## Ga2NiPt (space group P4/mmm), (110) face, thickness t = 4.2 Å
GGA-PBEsol results
WF: 4.97 eV

## ordered In0.2Ga0.8As (space group Imm2)
GGA-PBE results
a: 4.136 Å
b: 20.69 Å
unit cell dimension c: 5.847 Å
density: 5.100 g/cc
mean distance to the closest neighbouring atom: 2.512 Å
closest atom–atom distance: 2.497 Å